Within TASK, a Be-on-Si substitution (BeSi) (site 2 of 4) in SiO₂ (P1) (1 out of 8) is found to have a net spin moment of the cell of 1.999 μB, a largest spin moment on one atom of 0.564 μB and a median energy of the optical transitions of 1.765 eV.
The (1 0 0) surface of LaCoSb₂ (P4/nmm) (slab thickness = 4.3 Å) was studied in PET-OMat-S (machine-learned potential), where its surface energy equals 0.63 J/m2.
A neutral S-site vacancy (VS) in a sheet of HfTiSSe₃ (36 atoms per supercell) was studied in r2SCAN, where its height between the outermost atoms equals 3.283 Å, its mean outward shift of the defect site's first shell of neighbours equals 0.438 Å and its largest shift of a host atom equals 0.452 Å.
Within DSH, neutral antisite Pt on the Sn sublattice (PtSn) (next to 4 S and 2 Se) in SnPtS₃Se (C2/m) (48 atoms per supercell) is found to have a calculated widest gap near the Fermi level of 1.850 eV and a calculated gap between filled and empty levels of 1.850 eV.
The (1 1 0) surface of FePt₂ (I4/mmm) (slab thickness = 9.6 Å) was studied in PBEsol, where its surface energy equals 2.46 J/m2.
A C-on-Be substitution (CBe) in zinc blende BeS (F4̄3m) (1 out of 27) was studied in HSE06 (remark: doubtful: it includes the strain energy of another functional's geometry), where its substitution energy equals 7.84 eV.
B20 RuGe was studied in WC, where its calculated gap between filled and empty levels equals 0.124 eV.
Within HSE06, the (010) surface of MgCdHg3Te5 (Imm2) (6.9 Å film) is found to have a calculated smallest direct gap of 1.554 eV.
A Sn-on-Al substitution (SnAl) in YMnAlS₄ (Imma) (1 out of 4) was studied in r2SCAN (remark: not the ground state; doubtful: the moment doesn't fit the electron count, so bands are partly filled on this k-mesh), where its net spin moment of the cell equals 19.39 μB and its largest spin moment on one atom equals 4.463 μB.
Within HISS, the (1 1 0) surface of half-Heusler ZrPdGe (slab thickness = 10.8 Å) is found to have an electron affinity of 3.87 eV.
The (1 1 0) surface of TiWB₂ (Amm2) (slab thickness = 4.4 Å) was studied in MS-B86bl, where its work function equals 4.30 eV.
Y₄Bi₃ (I4̄3d) was studied in r2SCAN+SOC, where its density of states within about 0.4 eV of the Fermi level equals 0.940 states/eV per atom.
A P-on-Se substitution (PSe) (site 2 of 2) in Ti₃S₄Se₂ (P3m1) (1 out of 8) was studied in SG4, where its density of states within about 0.4 eV of the Fermi level equals 0.287 states/eV per atom.
Pt₄NiPd₅Cu₂ (I4/mmm) was studied in MACE-MPA-0 (machine-learned potential), where its volume equals 14.6 Å³/atom.
Within HSE06, an Au-on-Fe substitution (AuFe) in Sc₂FeCo₃ (R3̄m) (1 out of 4) (remark: doubtful: it includes the strain energy of another functional's geometry) is found to have a substitution energy of -0.22 eV.
Zn substituting for Mg in SrMg4La (F-43m) (1 in 16) was studied in vdW-DF2, where its density of states within about 0.4 eV of the Fermi level equals 0.849 states/eV per atom.